According to Boltzmann equation in PBEsol, GaNdSb₂ (I4̄2d) (temperature: 300) has a mean relative phonon linewidth at room temperature (BTE, PBEsol) of 1.82 % and a relative contribution of phonon coherences to the lattice thermal conductivity at room temperature (BTE, PBEsol) of 7.50 %.
According to Boltzmann equation in PBEsol, BCr₃O₆ (Pnma) (temperature: 300) has a mean relative phonon linewidth at room temperature (BTE, PBEsol) of 0.60 % and a relative contribution of phonon coherences to the lattice thermal conductivity at room temperature (BTE, PBEsol) of 1.55 %.
According to Boltzmann equation in PBEsol, CrLaO₆Te (P3̄1c) (temperature: 300) has a mean relative phonon linewidth at room temperature (BTE, PBEsol) of 1.10 % and a relative contribution of phonon coherences to the lattice thermal conductivity at room temperature (BTE, PBEsol) of 4.73 %.
According to Boltzmann equation in PBEsol, Ti3Al2O (P4132) (temperature: 300) has a mean relative phonon linewidth at room temperature (BTE, PBEsol) of 0.40 % and a relative contribution of phonon coherences to the lattice thermal conductivity at room temperature (BTE, PBEsol) of 2.00 %.
According to Boltzmann equation in PBEsol, CaO₄Sr₃ (Pm3̄m) (temperature: 300, grain: 20) has a mean relative phonon linewidth at room temperature (BTE, PBEsol) of 25.60 %.
At the Boltzmann equation in PBEsol level, Mg₃NiO₄ (Pm3̄m) (temperature: 300, grain: 20) shows a mean relative phonon linewidth at room temperature (BTE, PBEsol) of 0.80 % and a relative contribution of phonon coherences to the lattice thermal conductivity at room temperature (BTE, PBEsol) of 1.45 %.
According to Boltzmann equation in PBEsol, pyrochlore yttrium hafnate (temperature: 300) has a mean relative phonon linewidth at room temperature (BTE, PBEsol) of 21.55 %.
At the Boltzmann equation in PBEsol level, copper metavanadate (CuV₂O₆) (P1̄) (temperature: 300) shows a mean relative phonon linewidth at room temperature (BTE, PBEsol) of 4.46 % and a relative contribution of phonon coherences to the lattice thermal conductivity at room temperature (BTE, PBEsol) of 13.98 %.
According to Boltzmann equation in PBEsol, Sc3Al5O12 (Ia-3d) (temperature: 300, grain: 20) has a mean relative phonon linewidth at room temperature (BTE, PBEsol) of 3.03 %.
At the Boltzmann equation in PBEsol level, Ga₄GeSb₂Te (I4̄2m) (temperature: 300) shows a mean relative phonon linewidth at room temperature (BTE, PBEsol) of 0.91 % and a relative contribution of phonon coherences to the lattice thermal conductivity at room temperature (BTE, PBEsol) of 0.90 %.
According to Boltzmann equation in PBEsol, Nb₂Ni₄O₉ (P3̄c1) (temperature: 300, grain: 20) has a mean relative phonon linewidth at room temperature (BTE, PBEsol) of 2.78 % and a relative contribution of phonon coherences to the lattice thermal conductivity at room temperature (BTE, PBEsol) of 9.02 %.
According to Boltzmann equation in PBEsol, AgInSeTe (I2₁2₁2₁) (temperature: 300) has a mean relative phonon linewidth at room temperature (BTE, PBEsol) of 4.86 % and a relative contribution of phonon coherences to the lattice thermal conductivity at room temperature (BTE, PBEsol) of 6.23 %.
According to Boltzmann equation in PBEsol, double perovskite Ba₂MoNiO₆ (temperature: 300) has a mean relative phonon linewidth at room temperature (BTE, PBEsol) of 1.70 % and a relative contribution of phonon coherences to the lattice thermal conductivity at room temperature (BTE, PBEsol) of 5.14 %.
According to Boltzmann equation in PBEsol, HgSnAs2 (I-42d) (temperature: 300) has a mean relative phonon linewidth at room temperature (BTE, PBEsol) of 2.01 % and a relative contribution of phonon coherences to the lattice thermal conductivity at room temperature (BTE, PBEsol) of 5.56 %.
At the Boltzmann equation in PBEsol level, AlFe₂V (Fm3̄m) (temperature: 300) shows a mean relative phonon linewidth at room temperature (BTE, PBEsol) of 0.23 % and a relative contribution of phonon coherences to the lattice thermal conductivity at room temperature (BTE, PBEsol) of 0.25 %.
At the Boltzmann equation in PBEsol level, galena (lead sulfide) (Fm3̄m) (temperature: 300) shows a mean relative phonon linewidth at room temperature (BTE, PBEsol) of 10.01 %.
At the Boltzmann equation in PBEsol level, imiterite Ag₂HgS₂ (temperature: 300) shows a mean relative phonon linewidth at room temperature (BTE, PBEsol) of 11.77 %.
According to Boltzmann equation in PBEsol, Ga₄MnS₈Zn (P4̄) (temperature: 300) has a mean relative phonon linewidth at room temperature (BTE, PBEsol) of 1.00 % and a relative contribution of phonon coherences to the lattice thermal conductivity at room temperature (BTE, PBEsol) of 1.00 %.
At the Boltzmann equation in PBEsol level, Rb₃S₂Se (P6̄2m) (temperature: 300) shows a mean relative phonon linewidth at room temperature (BTE, PBEsol) of 15.75 %.
At the Boltzmann equation in PBEsol level, BiLaSe (P4/nmm) (temperature: 300, grain: 20) shows a mean relative phonon linewidth at room temperature (BTE, PBEsol) of 1.48 % and a relative contribution of phonon coherences to the lattice thermal conductivity at room temperature (BTE, PBEsol) of 2.07 %.
According to Boltzmann equation in PBEsol, GaSY₂ (Cmcm) (temperature: 300) has a mean relative phonon linewidth at room temperature (BTE, PBEsol) of 1.11 % and a relative contribution of phonon coherences to the lattice thermal conductivity at room temperature (BTE, PBEsol) of 1.42 %.
At the Boltzmann equation in PBEsol level, Sc4Ga2O (Fd-3m) (temperature: 300, grain: 20) shows a mean relative phonon linewidth at room temperature (BTE, PBEsol) of 3.21 % and a relative contribution of phonon coherences to the lattice thermal conductivity at room temperature (BTE, PBEsol) of 17.35 %.
According to Boltzmann equation in PBEsol, BCaO₄Sc (Pnma) (temperature: 300) has a mean relative phonon linewidth at room temperature (BTE, PBEsol) of 8.66 %.
At the Boltzmann equation in PBEsol level, BS₃Tl₃ (P2₁/m) (temperature: 300) shows a mean relative phonon linewidth at room temperature (BTE, PBEsol) of 16.30 %.
At the Boltzmann equation in PBEsol level, HgTe (F-43m) (temperature: 300) shows a mean relative phonon linewidth at room temperature (BTE, PBEsol) of 3.90 % and a relative contribution of phonon coherences to the lattice thermal conductivity at room temperature (BTE, PBEsol) of 3.00 %.
According to Boltzmann equation in PBEsol, CdN₂W (P6₃/mmc) (temperature: 300, grain: 50) has a mean relative phonon linewidth at room temperature (BTE, PBEsol) of 0.53 % and a relative contribution of phonon coherences to the lattice thermal conductivity at room temperature (BTE, PBEsol) of 0.24 %.
At the Boltzmann equation in PBEsol level, Ge₃O₁₂Sc₂Sr₃ garnet (temperature: 300, grain: 20) shows a mean relative phonon linewidth at room temperature (BTE, PBEsol) of 1.43 %.
At the Boltzmann equation in PBEsol level, Hf6ON (R-3) (temperature: 300, grain: 20) shows a mean relative phonon linewidth at room temperature (BTE, PBEsol) of 0.33 % and a relative contribution of phonon coherences to the lattice thermal conductivity at room temperature (BTE, PBEsol) of 0.37 %.